Computed values

- In<sub>5</sub>GaP<sub>5</sub>As in P3m1, no. 156, ε<sub>biax</sub> = -2% in the (11-20) plane: r²SCAN computed lowest direct bandgap 0.496 eV
- α-Ti in P6<sub>3</sub>/mmc, no. 194, +1.5% (10-10) biaxial strain, out-of-plane dimension fixed: PBEsol+DMFT computed band gap E<sub>g</sub> 0.00 eV [observed: unstrained Ti (P63/mmc): band gap = 0 eV (a metal, no gap)]
- NbZrW in Imma, no. 74: PBEsol bulk modulus B<sub>0</sub> 175 GPa
- ZrAuGa in F-43m, no. 216: PBEsol (remark: without LO-TO splitting) highest phonon wavenumber at q = 0 (without LO–TO splitting) 198 cm-1
- Zr<sub>2</sub>ZnIn in Cmmm, no. 65: PBEsol bulk modulus B<sub>0</sub> 107 GPa
- YAlO<sub>3</sub> in P2<sub>1</sub>/m, no. 11: r²SCAN polycrystalline shear wave velocity 3.890 km/s, Debye temperature derived from elastic moduli 545.9 K [observed: YAlO3 (perovskite structure, Pnma): transverse speed of sound = 4.57 km/s (polycrystal)]
- TiV<sub>3</sub>C<sub>2</sub> in P3m1, no. 156: HISS lowest ω<sub>opt</sub>(Γ) (< 0 if imaginary) -255.3 cm-1
- Ba<sub>2</sub>Y<sub>2</sub>Ag<sub>2</sub>S<sub>2</sub>TeSe<sub>3</sub> in Cm, no. 8: PET-OMAD-S (machine-learned potential) polycrystalline shear wave velocity 2.189 km/s, Debye temperature derived from elastic moduli 245.6 K
- Ta5Ru in Cmmm, +1.5% uniaxial strain along [100]: HISS mean atomic volume 17.2 Å^3/atom
- Cs<sub>4</sub>Cu<sub>2</sub>AuAg in Pmm2, no. 25: r²SCAN mean atomic volume 40.5 Å^3/atom
- Mg<sub>3</sub>RhGa<sub>2</sub> in Immm, no. 71: r²SCAN lattice constant a 3.266 Å, lattice parameter b 4.369 Å, unit cell dimension c 15.01 Å, D<sub>calc</sub> 4.888 g cm⁻³, average distance from each atom to its closest neighbor 2.646 Å
- SO<sub>2</sub>Cl<sub>2</sub> in Fdd2, no. 43: optB88-vdW mean atomic volume 20.7 Å^3/atom
- MgTiO3 in C2/m: evGW@r2SCAN computed lowest direct bandgap 7.825 eV [observed: MgTiO3 (R-3): band gap = 3.7 eV (298 K)]
- LuScAs<sub>2</sub>O<sub>8</sub> in I-4m2, no. 119, applied [001]–[100] shear of +4.5%: optB88-vdW strain-induced change in total energy 6.281 meV per atom, τ<sub>shear</sub> 3.308 GPa
- CdTe in R3m: LDA computed band gap E<sub>g</sub> 0.69 eV [observed: CdTe (F-43m): band gap = 1.5 eV (bulk)]
- Ra<sub>2</sub>YBiO<sub>6</sub> in C2/m, no. 12: HSE06 (remark: doubtful: it includes the strain energy of another functional's geometry) formation enthalpy -2.46 eV atom⁻¹